1. a shorted capacitor of wurtzite AlN (0001) between Ni-ended NiSi2(001) electrodes, 8 cation planes thick, fluorite-type NiSi2 strained to fit the film, abrupt single-domain model, polarized from bottom to top, with one N vacancy in the outermost layer at the bottom interface, one per 75 Å², neutral cell: PBEsol on r²SCAN+rVV10 geometries (remark: not checked against measurements; an electrode reconstructed) uncorrected E_vac relative to N₂ at 0 K 2.75 eV